DFT results

With GGA-PBE, we obtain for a Mg-for-Al substitution (next to 4 As) in AlGa₂NAs₂ [Pm, monoclinic] (1-in-4 replacement) a computed gap between the highest occupied and lowest unoccupied levels of 0.000 eV.

With GGA-PBE, we obtain for ordered Hf₀.₅Ti₀.₅C [R3̄m, rhombohedral] a density of states N(E) averaged over approximately EF ± 0.2 eV of 0.144 states/eV per atom.

Calculations on ordered Ga₀.₈Al₀.₂Sb [Imm2, orthorhombic] with MACE-MPA-0 (machine-learned potential) yield a lowest zone-centre optic mode frequency (negative when imaginary) of 46.09 1/cm.

Calculations on AlIn₃P₃As [Cm, monoclinic] with GFN1-xTB (tight binding) yield a volume per atom of 25.1 Å3/atom.

With PET-OMAD-S (machine-learned potential), we obtain for a neutral W-site vacancy in WSiC₂ [P3m1, trigonal] (36-atom supercell, elemental reference states) a ΔEf of 2.48 eV.

With PET-MAD-S 1.6 (machine-learned potential), we obtain for AuGaS₃ [Cc, monoclinic] a formation energy of -0.37 eV per atom.

With GGA-PBEsol, we obtain for a Si-for-Al substitution in ordered In₀.₅Al₀.₅Sb [P4̄m2, tetragonal] (-2.25% biaxial strain in the (001) plane, 1/8 doping) a substitutional energy of 1.14 eV.

Calculations on a neutral C self-interstitial in Pu2C3-type lanthanum sesquicarbide (40-atom cell, La-rich growth conditions) with PET-OMat-S (machine-learned potential) yield a ΔEf of 3.41 eV.

Calculations on an ultrathin sheet of BiSbI₆ [R3, rhombohedral] (number of layers: 2) with PBE+D3(BJ) yield an E_vac − E_CBM of 3.92 eV.

Calculations on the (110) face of galena (lead sulfide) [Fm3̄m, cubic] (4.2 Å thick) with GGA-PBE yield an E_vac − E_CBM of 3.05 eV. In the lab, PbS (Fm-3m) shows an electron affinity of 4.6 eV (300 K).

With GGA-PBEsol, we obtain for NiCoFe₂ [P4/mmm, tetragonal] a volume per atom of 11.0 Å3/atom.

With GGA-PBE, we obtain for the ordered PbS₀.₇₅Se₀.₂₅(101̄0) surface [R3̄m, rhombohedral] (3.7 Å thick) an average distance from each atom to its closest neighbor of 2.683 Å, a film thickness measured between the outermost atomic centers of 3.288 Å and a separation of the closest pair of atoms of 2.539 Å.

With LDA, we obtain for an ultrathin sheet of ordered GeS₀.₅Se₀.₅ [P2₁/m, monoclinic] (1L nanosheet) a cleaving energy of 0.49 J m⁻².

With r2SCAN+D3(BJ), we obtain for 2H-WSSe a volume per atom of 19.2 Å3/atom.

With SCAN, we obtain for a neutral Mg self-interstitial in ZnHg₂Mg₂Te₅ [Cm, monoclinic] (30-atom supercell, elemental reference states) (remark: doubtful: it includes the strain energy of another functional's geometry) a ΔEf of -0.51 eV.

Calculations on a neutral Zr vacancy in a sheet of ZrS2 (36-atom cell, Zr-rich) with GGA-PBEsol (remark: doubtful: it includes the strain energy of another functional's geometry) yield a ΔEf of 7.24 eV.

With B3LYP, we obtain for a neutral Ga-site vacancy (site 4 of 4) in Ga₂InN₃ [P3m1, trigonal] (supercell size: 36 atoms) a computed widest DOS gap near the Fermi level EF of 0.896 eV, a computed gap between the highest occupied and lowest unoccupied levels of 0.896 eV, a total magnetic moment per cell of 2.998 Bohr magnetons and a largest local magnetic moment (spin contribution) of 0.513 Bohr magnetons.

Calculations on a neutral Ga vacancy in In2GaAlN4 [Pm] (32-atom cell, from the pure elements) with MS2 (remark: doubtful: it includes the strain energy of another functional's geometry) yield a ΔEf of 5.97 eV.

With PET-MAD-S 1.6 (machine-learned potential), we obtain for Sn₆Cu₅Au [P3̄m1, trigonal] a B0 of 84 GPa.

With r²SCAN, we obtain for the (001) surface of SeS [P4/mmm] (11.0 Å film) a density of states N(E) averaged over approximately EF ± 0.2 eV of 0.414 states/eV per atom.

Calculations on the tetragonal zirconia(100) surface (3.6 Å thick) with GGA-PBEsol (remark: doubtful: it includes the strain energy of another functional's geometry) yield a specific surface energy of 0.92 J m⁻². Experimentally, ZrO2 (tetragonal, P42/nmc) has a mean surface energy of 0.9 J/m² (powder, nanostructure, surface enthalpy, nanocrystalline, area from XRD crystallite size, oxide melt solution calorimetry).

Calculations on a neutral Ir antisite on the vanadium site in L12 Ir₃V (supercell size: 32 atoms) with r²SCAN yield a density of states N(E) averaged over approximately EF ± 0.4 eV of 0.674 states/eV per atom.

With PBE+D3, we obtain for a Sb-for-Se substitution (site 2 of 2) in a sheet of Al₆Te₂SSe₃ (1-in-9 replacement) (remark: doubtful: it includes the strain energy of another functional's geometry) a substitutional energy of 2.30 eV.

With LDA, we obtain for YScPt2Bi2 [P-4m2] a volume per atom of 22.9 Å3/atom.